First-principles data

manganese rhodium selenide (Mn3Rh2Se8) (C2/m, #12) by r2SCAN → average net Bader charge per Mn atom 1.17 e, average net Bader charge per Rh atom 0.39 e, average net Bader charge per Se atom -0.54 e
intermetallic Sc2CuGa3 (Fmmm, #69) by r2SCAN → average net Bader charge per Sc atom 1.50 e, average net Bader charge per Cu atom -0.74 e, average net Bader charge per Ga atom -0.75 e
Na2BaMnP2O8 (P-3m1, #164) by r²SCAN+U → average net Bader charge per Na atom 0.91 e, average net Bader charge per Ba atom 1.66 e, average net Bader charge per Mn atom 1.62 e, average net Bader charge per P atom 3.86 e, average net Bader charge per O atom -1.60 e
indium chromium fluoride (InCr2F6) (C2, #5) by r²SCAN+U → average net Bader charge per In atom 0.99 e, average net Bader charge per Cr atom 1.82 e, average net Bader charge per F atom -0.77 e